Computed values

Within DFT-PBEsol, IrMg3 (P63/mmc) (ε_biax = +3% in the (0001) plane) is found to have a density of states within about 0.2 eV of the Fermi level of 0.359 states/eV per atom, an energy relative to the unstrained cell of 19.37 meV/atom and a mean in-plane stress, positive in tension of 5.304 GPa.
Within DFT-PBE, TaW2MoP4 (Pmm2) (+1% uniaxial strain along [100]) is found to have a density of states within about 0.2 eV of the Fermi level of 0.403 states/eV per atom, an energy relative to the unstrained cell of 1.155 meV/atom and a uniaxial stress, positive in tension of 2.680 GPa.
Within DFT-r2SCAN, ZrTa2Nb2N5 (R-3m) is found to have a density of states within about 0.2 eV of the Fermi level of 0.405 states/eV per atom.
WRuIrCo (Pmmm) was studied in DFT-PBEsol, where its density of states within about 0.2 eV of the Fermi level equals 0.517 states/eV per atom, its mean Fermi velocity equals 4.760 10⁵ m/s, its shear modulus (Hill average) equals 204.5 GPa, its Young's modulus (Hill average) equals 512.2 GPa, its Poisson's ratio (Hill average) equals 0.252 and its longitudinal speed of sound in a polycrystal equals 6.057 km/s.
Within DFT-r2SCAN, Ni2PdFe (R3m) is found to have a density of states within about 0.2 eV of the Fermi level of 0.964 states/eV per atom, a mean Fermi velocity of 3.285 10⁵ m/s, a spin polarisation near the Fermi level of -70.80 % and a largest spin moment on one atom of 3.042 μB.
Within DFT (LDA), Al4Pt2Ru2Mo (P3m1) (remark: doubtful: the average over energy may be far from the value at the Fermi level itself, and can even change the other way) is found to have a density of states within about 0.2 eV of the Fermi level of 0.710 states/eV per atom.
hexagonal nickel monoselenide (under an applied pressure of 3 GPa) was studied in DFT (LDA), where its density of states within about 0.2 eV of the Fermi level equals 0.597 states/eV per atom and its mean Fermi velocity equals 4.514 10⁵ m/s.
HgLi3 (Fm-3m) was studied in DFT-PBEsol, where its density of states within about 0.2 eV of the Fermi level equals 0.411 states/eV per atom and its mean Fermi velocity equals 8.003 10⁵ m/s.
Within DFT-r2SCAN, Sr2RhO4 (I4/mmm) is found to have a density of states within about 0.2 eV of the Fermi level of 0.317 states/eV per atom, a spin polarisation near the Fermi level of -87.07 % and a largest spin moment on one atom of 0.705 μB.
Within DFT-PBEsol, TaWNi6 (P-6m2) (-1.6% biaxial strain in the (0001) plane) is found to have a density of states within about 0.2 eV of the Fermi level of 0.508 states/eV per atom, an energy relative to the unstrained cell of 10.27 meV/atom and a mean in-plane stress, positive in tension of -9.169 GPa.
Within PBE+rVV10L, CrNbCSi (R3m) (under an applied pressure of 6 GPa) is found to have a density of states within about 0.2 eV of the Fermi level of 0.871 states/eV per atom, a mean Fermi velocity of 2.625 10⁵ m/s, a spin polarisation near the Fermi level of -15.19 % and a largest spin moment on one atom of 0.649 μB.
AsNbTe4 (Cmmm) (under an applied pressure of 0.5 GPa) was studied in DFT-PBE (remark: doubtful), where its density of states within about 0.2 eV of the Fermi level equals 0.440 states/eV per atom.
Pd2GeSi (P4mm) was studied in DFT-PBE, where its density of states within about 0.2 eV of the Fermi level equals 0.252 states/eV per atom and its mean Fermi velocity equals 7.517 10⁵ m/s.
Within DFT-PBE, Sn2CuAu (Pmma) (under +4.5% shear between [100] and [001]) is found to have a density of states within about 0.2 eV of the Fermi level of 0.354 states/eV per atom.
HfTa (P-3m1) was studied in DFT-r2SCAN, where its density of states within about 0.2 eV of the Fermi level equals 1.394 states/eV per atom and its mean Fermi velocity equals 3.153 10⁵ m/s.
zinc silicon nitride (P-6m2) (under an applied pressure of 8 GPa) was studied in DFT (LDA), where its density of states within about 0.2 eV of the Fermi level equals 0.356 states/eV per atom and its mean Fermi velocity equals 3.776 10⁵ m/s.
Within DFT-PBEsol, MgHgB4C4 (P2/m) (on the lattice of MgCdB4C4) (remark: doubtful) is found to have a density of states within about 0.2 eV of the Fermi level of 0.084 states/eV per atom.
ordered NiGe0.25Si0.75 (Pm) (under uniaxial strain of +0.75% in the [001] direction) was studied in r2SCAN+rVV10, where its density of states within about 0.2 eV of the Fermi level equals 0.258 states/eV per atom.
TaWMoN3 (R3) (+1.5% biaxial strain in the (0001) plane) was studied in DFT-r2SCAN, where its density of states within about 0.2 eV of the Fermi level equals 0.489 states/eV per atom, its energy relative to the unstrained cell equals 9.387 meV/atom and its mean in-plane stress, positive in tension equals 9.686 GPa.
Within DFT-r2SCAN, InCu2Au2Sb (I4mm) is found to have a density of states within about 0.2 eV of the Fermi level of 0.287 states/eV per atom.
Within DFT-PBE, WTiC (P3m1) is found to have a density of states within about 0.2 eV of the Fermi level of 0.325 states/eV per atom and a mean Fermi velocity of 2.153 10⁵ m/s.
Within DFT-PBEsol, Bi5As3 (R3m) (lattice fixed to that of Sb5As3) (remark: doubtful) is found to have a density of states within about 0.2 eV of the Fermi level of 0.127 states/eV per atom.
Within DFT-PBE, InBPAs (Pmm2) (remark: doubtful) is found to have a density of states within about 0.2 eV of the Fermi level of 0.083 states/eV per atom.
tungsten silicide (P6/mmm) was studied in LAK, where its density of states within about 0.2 eV of the Fermi level equals 0.394 states/eV per atom.